Simulation summary

Within rev-vdW-DF2, CrP4 (C2/c) is found to have a longitudinal speed of sound of 8.24 km/s, a transverse speed of sound of 5.12 km/s and a Debye temperature of 673 K.
Within RPBE, alpha-NaSbS2 is found to have an energy of formation of -0.66 eV per atom.